First-principles data

We ran r2SCAN-D4//ωB97X-D3(BJ) on the gas-phase dissociative electron attachment e⁻ + InMe(NH2)2 → InMe(NH2) + NH2⁻ (remark: not checked against measurements) and found that its thermochemical threshold at 0 K is 2.36 eV. We ran one-shot HSE06 on r2SCAN+rVV10 orbitals and geometries on a freestanding (111)-oriented Hf₀.₅Zr₀.₅O₂ thin film 5 cation layers thick, cut from the ferroelectric orthorhombic Pca2_1 phase (polar axis along c, alternating Hf and Zr planes, 1 H₂O adsorbed per 45 Å² surface cell on each side) (remark: not checked against measurements; sensitive to the arrangement of H) and found that its ionization energy shift with respect to the bare film (referenced to the bulk band edge, average of both faces) is -0.03 eV. We ran optB88-vdW//rev-vdW-DF2 on the reaction Ru(PhEt)(chd)* → Ru(cyclo[CH2CHCHCHCHCH])(PhEt)* + H* on Ru(0001) precovered with 0.6 PhEt per nm² (1.59 nm² cell, PhEt: ethylbenzene, chd: 1,3-cyclohexadiene) (remark: the same calculation in rev-vdW-DF2 missed its lab check on clean surfaces' barriers; any barrier to entering the layer is left out) and found that its apparent activation energy relative to the gas-phase reactant is -0.72 eV. When the reaction Co(Me-amd)2(g) → Co(s) + 2 CH3CN(g) + C2H4(g) + 2 HCN(g) + 3 H2(g) (Me-amd: N,N'-dimethylacetamidinate) is calculated with ωB97M-V with measured sublimation enthalpies (remark: this method missed its lab check), the enthalpy of reaction at 298 K is 3.63 eV.